pristine monoclinic HfO2(-111), surface O atom (bonded to H and 2 Hf; donating an H bond to O; 0.1 Å above the adsorbate-free surface's top heavy atom) beside reacted H2O (split into OH (on Hf) and H (on O)), adsorbed at an areal density of 0.76/nm²; r2SCAN+rVV10 (remark: other products may be lower); oxygen–hydrogen bond length: 0.99 angstrom; shortest O–Hf bond length: 2.13 angstrom; length of the longest oxygen–hafnium bond: 2.18 angstrom; H···O distance of the donated hydrogen bond: 1.80 angstrom
wurtzite AlN with Sc on 8.33% of the cation sites, (0001) film at +3% biaxial strain, one quasi-random Al44Sc4N48 cell, lowest unconstrained path found for polarization reversal in 48 formula units; DFT (PBEsol) (remark: not checked against measurements); ferroelectric switching barrier: 66.9 meV per formula unit
am-In2O3, O atom (bonded to 4 In; 3.38 Å from the defect) at an O vacancy (charge 0; the missing O was bonded to 3 In; nearest metals In at 1.7 Å, In at 2.1 Å, In at 2.3 Å, In at 3.3 Å and In at 4.0 Å); r2SCAN meta-GGA (remark: such values missed their lab check; a learned potential made the glass; the structure isn't a minimum in HSE06; it may ionize in a larger cell); oxygen-17 quadrupolar coupling C_Q: 2.32 MHz; EFG asymmetry parameter η: 0.37
FeSi-type GaPt, cell and coordinates from the r²SCAN meta-GGA; DFT (PBEsol); ρλ at constant λ: 26.0 ×10⁻¹⁶ Ω m²
Ni diffusion along the Σ9 (114)[1-10] symmetric tilt grain boundary in bcc W; DFT (PBEsol) (remark: the same calculation in r2SCAN missed its lab check); E(substitutional Ni) − E(most stable Ni state there): 0.00 eV; energy of the Ni–vacancy complex on W sites above the most stable Ni configuration there: 1.75 eV; relative stability of the Ni interstitial/interstitialcy (energy above the lowest-energy Ni state there): 0.07 eV
amorphous Ga-Zn oxide (Ga:Zn = 1:1), O atom (bonded to 2 Ga and 1 Zn at 1.89 to 1.95 Å), defect-free, quenched sample 2; LAK on r2SCAN geometries (remark: such values missed their lab check; a learned potential made the glass); oxygen-17 quadrupolar coupling C_Q: 3.47 MHz
gaseous Si(NHMe)⁺, singlet, cation of: (methylamido)silicon; ωB97X-D3(BJ); Hirshfeld charge q(Si): 0.78 e; Hirshfeld charge on the methylamido ligand: 0.22 e
borophosphosilicate glass with three B and two P to 14 Si (modelled as Si28B6P4O75), one triplet O2 molecule, at one cell's bottleneck, in a ring of 4 Si, 1 B, 2 P and 7 O atoms, centred 1.82 Å from the nearest atom of the undisturbed glass, closest contact O to O 2.43 Å; PBE0-D3(BJ) on r2SCAN+rVV10 geometries (remark: not checked against measurements; the glass is a bond-switching model; the search can miss sites where the gas takes an electron or reacts); gas permeation barrier, taken as the maximum insertion energy along the easiest path through the glass with respect to the free gas: 1.31 eV; E_a for diffusion (highest transition state on the easiest route through the glass vs. the most stable site): 1.52 eV
fluorine-on-oxygen substitutional defect in InGaZnO4 (amorphous, low density, 5.24 g/cm³), relative to half a molecule each of F2 and O2, electron chemical potential at the CBM, O site with original nearest neighbours Ga at 1.80, 1.87 Å and Zn at 1.95 Å; DD-PBE0 (remark: a learned potential made the glass; not checked against measurements; one site in one model); formation energy in charge state +1: -0.08 eV
regular As-As bond near the Al2O3/As-terminated In0.5Ga0.5As(001) interface, 1.2 Å into the In0.5Ga0.5As from interface 1, the upper As-terminated (001) face of In0.5Ga0.5As against Al2O3, total charge 0, reaction: among the atoms of As-As + HF, a step that breaks As-As, Al-O and F-H and forms As-As, As-H, Al-F and Al-F; RPBE (remark: one path at one site in one model; an end point may not be fully relaxed; the path dips below its start; not checked against measurements); ΔE = E_final − E_initial: -1.21 eV
Cl/Si(100)-(2×1) (1 ML, one Cl per dimer atom), I atom (bonded to Si of the surface) of reacted SiH2I2 (split into ClH2ISi (with Cl from the slab, with no bond to the surface) and I (on Si)), adsorbed at an areal density of 0.85/nm²; HSE06 ΔSCF on r2SCAN+rVV10 geometries (remark: not checked against measurements; other products may be lower); I 3d5/2 core-electron binding energy shift (ΔCEBE) relative to I bound to Si in an isolated SiH2I2 molecule: -1.62 eV
gaseous HfCl3(NHMe)⁺, doublet, cation of: trichloro(methylamido)hafnium; ωB97X-D3(BJ); Hirshfeld charge q(Hf): 0.80 e; Hirshfeld atomic charge of each Cl: -0.09 e; Hirshfeld charge on the methylamido ligand: 0.46 e; Hirshfeld ρ_s(Hf): 0.03; Hirshfeld spin population per Cl atom: 0.00; Hirshfeld spin population on the methylamido ligand: 0.93
amorphous In-Zn oxide (In:Zn = 1:3), O atom (bonded to 1 In and 3 Zn; 2.87 Å from the defect) at an O vacancy (charge +2; the missing O was bonded to 4 In; nearest metals In at 2.2 Å, In at 2.5 Å, In at 2.6 Å, In at 2.6 Å and Zn at 2.9 Å); r2SCAN meta-GGA (remark: such values missed their lab check; a learned potential made the glass); oxygen-17 quadrupolar coupling C_Q: -2.12 MHz; EFG asymmetry parameter η: 0.34
aqueous cleavage of the Si-O bond of SiF-O at a corner of the cage Si4O6, whose other corners bear H (a cluster model of SiO2) by acid hydrolysis with H3O⁺, plus 3 explicit H2O, etchant conc. 1 M, proceeding associatively; PBE0-D3(BJ)/SMD//B3LYP-D4 (remark: this method missed its lab check; probably too high, as the hydronium must stay beside the bond); ΔG(INT3, adduct) vs. separated reactants at 25 °C: 57.3 kJ mol⁻¹; G(TS4) − G(separated reactants) for Si-O cleavage at 25 °C: 60.2 kJ mol⁻¹; relative free energy of the product complex (PC) at 25 °C, with the sum of the isolated reactants set to zero: -38.4 kJ mol⁻¹
Al(CH3)2ClI adsorbed at the Al-terminated γ-TiAl(110) surface; rev-vdW-DF2; total net Bader charge summed over the adsorbate atoms: -0.87 e; Δφ on adsorption at 1.37 nm² per adsorbate: 0.31 eV; maximum harmonic vibrational wavenumber of the adsorbate: 3016 cm^-1
O-deficient site (V_O) with added F close to the a-HfO2/a-In2O3 interface, in the amorphous HfO2, 5.4 Å away from interface 1; r2SCAN meta-GGA (remark: one site in one model; a nearby site is lower; a lower state of another sort isn't counted; a lower structure may be missing; not checked against measurements); fluorine binding energy with respect to interstitial F 5.1 Å into amorphous HfO2 (positive = bound), Fermi level at the valence-band maximum of amorphous In2O3: 2.84 eV; E_bind (> 0 if bound) relative to interstitial F 5.1 Å into amorphous HfO2, E_F at mid-gap (a-In2O3): 2.84 eV; F dissociation energy to interstitial F 5.1 Å into a-HfO2, E_F at the CBM of a-In2O3: 2.84 eV